According to PET-OMat-S (machine-learned potential), CsKCd2Cl4Br2 in I4/mmm has a K0 of 27 GPa. At the SevenNet-0 (machine-learned potential) level, Mg2YFe2 intermetallic in I4/mmm shows a K0 of 50 GPa. At the SevenNet-0 (machine-learned potential) level, BeCu2SnSe2S2 in C2 shows a K0 of 67 GPa. At the SG4 level, NaTlSe2S in Cm shows a K0 of 21 GPa.